Compound	Space group	Theory	Calculated excess of a free layer's least direct gap over its band gap [eV]	Depth of a free layer's highest filled level below the vacuum's [eV]	Step in the vacuum level across a free layer [eV]	Calculated excess of a free layer's band gap over the crystal's [eV]	Net moment of a free layer [μB per nm²]
AuPS4	#5	optB86b-vdW	0.25	6.26	0.00	0.44	0
Sr2SCl2	#164	r2SCAN+rVV10	0.31	7.23	0.00	0.11	0
HfNI (hafnium nitride iodide)	#59	rev-vdW-DF2	0.00	5.92	0.00	0.10	0